DFT results

Compound	Case	Functional	Remark	Result
ZrO2(-111) (monoclinic, clean surface)	surface Zr atom (bonded to 6 O, and to O of the adsorbate; 1.1 Å below the adsorbate-free surface's top heavy atom) beside intact adsorbed N2O, at a coverage of 0.75/nm²	HSE06 ΔSCF on r2SCAN+rVV10 geometries	its lab check passed, but had no case like this; less sure for a transition metal in a compound	Zr 3d5/2 CLS relative to the substrate component 0.24 eV
hydroxylated (0001) surface of hexagonal La2O3 with 10.0 OH groups per nm²	Zr atom (in C6H17N2OZr; bonded to 2 N and O, and to 2 O of the surface) of the adsorbed product of the step O-Zr(NEtMe)3* + H2O → O-Zr(NEtMe)2(OH)* + HNEtMe (earlier: Zr(NEtMe)4 binds at O-H and loses NEtMe as HNEtMe), at a coverage of 0.83/nm²	PBEsol ΔSCF on r2SCAN+rVV10 geometries	not checked against measurements; one of several forms of this termination; the surface is metastable, as it has a lower form; the product may have lower forms; a little less sure, as it converged slowly; less sure for a transition metal in a compound	core-level Zr 3d5/2 binding-energy shift (relative to Zr bonded to 4 N in gaseous Zr(NEtMe)4) -0.79 eV
AlN(10-10) surface with every topmost Al capped by one OH and every topmost N by one H	Zr atom (bonded to 4 Cl, and to 2 O of the surface) of intact adsorbed ZrCl4, at a coverage of 1.08/nm²	PBEsol ΔSCF on r2SCAN+rVV10 geometries	not checked against measurements; the surface is metastable, as it has a lower form; less sure for a transition metal in a compound	E_B(Zr 3d5/2) − E_B(Zr 3d5/2 of Zr bonded to 4 Cl in gas-phase ZrCl4) -2.26 eV
α-cristobalite SiO2(101) with 4.9 single silanols per nm²	Zr atom (in C13H17O4Zr; bonded to O and 6 C, and to O of the surface) of the adsorbed product of the step O-Zr(MeCp)2(OMe)* + O3 → O-Zr(MeCp)(OMe)(MeCpO3)* (earlier: Zr(MeCp)2Me(OMe) binds at O-H and loses Me as CH4), coverage 0.61 per nm²	PBEsol ΔSCF on r2SCAN+rVV10 geometries	not checked against measurements; the product may have lower forms; less sure for a transition metal in a compound	core-level Zr 3d5/2 binding-energy shift (relative to Zr bonded to O and 11 C in gaseous Zr(MeCp)2Me(OMe)) 1.32 eV
TiN(111), with a full layer of NH in the places of the next N	Zr atom (bonded to 4 Cl, and to 3 N of the surface) of intact adsorbed ZrCl4, coverage 1.08 per nm²	RPBE ΔSCF on r2SCAN+rVV10 geometries	not checked against measurements; an idealized termination; less sure for a transition metal in a compound	XPS chemical shift of Zr 3d5/2 vs. Zr bonded to 4 Cl in ZrCl4(g) (adsorbate-free surface work function added) -5.36 eV
hydroxylated monoclinic HfO2 (001) facet with 7.6 μ-OH groups per nm²	Zr atom (in C8H26N4Zr; bonded to 4 N, and to 2 O of the surface) of reacted Zr(NMe2)4 (turned into C8H26N4Zr (with H2 from the slab, on O)), at a coverage of 0.95/nm²	r2SCAN ΔSCF on r2SCAN+rVV10 geometries	not checked against measurements; other products may be lower; less sure for a transition metal in a compound	Zr 3d5/2 CLS relative to Zr bonded to 4 N in gaseous TDMAZ 1.22 eV; initial-state part of the Zr 3d5/2 shift (relative to Zr bonded to 4 N in gaseous Zr(NMe2)4) 2.09 eV; final-state (screening) part of the Zr 3d5/2 shift (relative to Zr bonded to 4 N in gaseous Zr(NMe2)4) -0.87 eV
amorphous Al2O3 surface with OH at an areal density of 7.2 nm⁻²	Zr atom (bonded to 4 N, and to O of the surface) of intact adsorbed Zr(NMe2)4, at a coverage of 0.45/nm²	PBEsol ΔSCF on r2SCAN+rVV10 geometries	not checked against measurements; one small patch, and a learned potential made the glass; the surface is metastable, as it has a lower form; at best metastable, as a reacted form is lower; less sure for a transition metal in a compound	Zr 3d5/2 CLS relative to Zr bonded to 4 N in gaseous TDMAZ 0.58 eV
bare Ru(0001) slab	Zr atom (bonded to H, 3 N and C, and to 2 Ru of the surface) of intact adsorbed ZrCp(NMe2)3, at a coverage of 0.99/nm²	r2SCAN ΔSCF on r2SCAN+rVV10 geometries	not checked against measurements; partly dissociated, with a bond stretched by over 18%; less sure for a transition metal in a compound	core-level Zr 3d5/2 binding-energy shift (relative to Zr bonded to 3 N and 5 C in gaseous ZrCp(NMe2)3, after adding the adsorbate-free surface's work function) -0.47 eV; initial-state part of the Zr 3d5/2 shift (relative to Zr bonded to 3 N and 5 C in gaseous ZrCp(NMe2)3, after adding the adsorbate-free surface's work function) 1.87 eV; final-state (screening) part of the Zr 3d5/2 shift (relative to Zr bonded to 3 N and 5 C in gaseous ZrCp(NMe2)3, after adding the adsorbate-free surface's work function) -2.34 eV